formula; symmetry; system; functional; D(E) averaged from about 0.2 eV below to about 0.2 eV above EF [states/eV per atom]
TiS; P-6m2; (11-20) surface, 11.3 Å film; PBEsol; 0.830